Ag2InSe2S(010) surface (Cc), 6.2 Å film
functional: LDA
remark: doubtful
work function: 5.90 eV

Mn3Al9Si (P63/mmc)
functional: SOGGA
remark: doubtful
formation energy: -0.31 eV per atom

MgZrAl(10-10) surface (P-62m), 6.8 Å film
functional: PBEsol
density of states within about 0.2 eV of the Fermi level: 1.085 states/eV per atom

InAl2N3(010) surface (Cc), 9.7 Å film
functional: r2SCAN
electron affinity: 3.57 eV

Zr2TiGa2(100) surface (P4/mbm), 10.5 Å film
functional: HSE06
magnetic moment: 0.49 μB per atom

LaLuO3 (P3m1), (11-20) surface, 7.5 Å film
functional: r2SCAN
ionization energy: 4.29 eV

InBiS (C2/m), freestanding sheet, 5 layers
functional: r2SCAN+D3(BJ)+SOC
electron affinity: 4.03 eV

VMo11 (Immm)
functional: LDA
density of states within about 0.4 eV of the Fermi level: 0.616 states/eV per atom

Cs4FeO3 (P-1)
functional: LDA
largest spin moment on one atom: 3.392 μB

NbPtSi(010) surface (Pnma), 5.7 Å film
functional: LDA
remark: doubtful: it includes the strain energy of another functional's geometry
surface energy: 2.81 J/m²

HfTiPd4O12 (C2/m)
functional: PBEsol
formation energy: -1.38 eV per atom

Cu2Al, film, in (001) orientation,, about 11 Å thick
functional: PBEsol
remark: doubtful
work function: 4.52 eV

W2Mo7Pt3 (Pm), Ta_W (site 2 of 2), 1 in 4
functional: HSE06
substitution energy: -0.66 eV

Ba2ZrGeO6 (Fm-3m)
functional: r2SCANh
computed widest gap near the Fermi level: 5.495 eV
computed gap between filled and empty levels: 5.495 eV

RuTeSe (P2/m)
functional: PBEsol
volume: 20.3 Å³ per atom

Sc7Co2S2(010) surface (Imm2), 13.5 Å film
functional: HSE12s
density of states within about 0.2 eV of the Fermi level: 0.605 states/eV per atom

SrCO3(010) surface (P2_1/m), 5.1 Å film
functional: SevenNet-l3i5 (machine-learned potential)
surface energy: 0.63 J/m²

FeCoGe4 (Cmmm)
functional: r2SCAN
density of states within about 0.4 eV of the Fermi level: 0.241 states/eV per atom
spin polarisation near the Fermi level: 67.69 %
largest spin moment on one atom: 0.819 μB

In4Sn5 (I4/mmm), neutral V_Sn (next to 8 In and 4 Sn), 27-atom cell, In-rich
functional: PBEsol
formation energy: 0.48 eV

LaLuGa2O6 (R32)
functional: r2SCAN+D3(BJ)-ATM
remark: doubtful
hole mass (harmonic mean over directions): 1.736 m_e

Sc2Ta3C4 (C2/m), (001) surface, 20.6 Å film
functional: HSE06
density of states within about 0.2 eV of the Fermi level: 0.243 states/eV per atom

PtPd6Cu (P4/mmm), Ag substituting for Cu, 1 in 4
functional: r2SCAN
substitution energy: 0.23 eV

Y8SiAs4S3 (R-3m), neutral S_As (site 1 of 2), 32-atom cell
functional: r2SCAN
density of states within about 0.4 eV of the Fermi level: 0.254 states/eV per atom

TiMoSe4 (C2/m)
functional: optB86b-vdW
remark: doubtful: it includes the strain energy of another functional's geometry
formation energy: -0.79 eV per atom

Sr8AuP5 (I-4), neutral P vacancy (site 1 of 2), 28-atom cell
functional: PBEsol
computed gap between filled and empty levels: 0.000 eV

CaCo2P2, film, in (100) orientation,, about 8 Å thick (on the ordered crystal's own axes), with Mg for the outermost Ca
functional: HSE06
computed band gap: 0.00 eV

Si5C (P2/m), neutral V_Si (site 3 of 5), 24-atom cell
functional: r2SCAN
mean outward shift of the defect site's first shell of neighbours: -0.393 Å
largest shift of a host atom: 1.090 Å

Sc4TiO4Se4(110) surface (C2/m), 10.1 Å film
functional: HSE06
remark: doubtful: it includes the strain energy of another functional's geometry
surface energy: 0.65 J/m²

RhCoCu2Al6 (P3m1)
functional: r2SCAN
density of states within about 0.4 eV of the Fermi level: 0.332 states/eV per atom

Zn4SeTe3 (P3m1), Al_Zn (site 2 of 4), 2.78% Al
functional: r2SCAN
lattice constant a: 4.254 Å
lattice constant c: 13.91 Å
mean distance from the doped site to its 4 nearest neighbours: 2.559 Å
change in volume per atom: 0.505 %

Au2Rh2Ge2Se5S3 (Cm)
functional: r2SCAN
remark: doubtful
electron effective mass: 0.34 electron masses

YNiP2 (I-4m2), (100) surface, 9.4 Å film
functional: LDA
remark: doubtful: it includes the strain energy of another functional's geometry
surface energy: 1.85 J/m²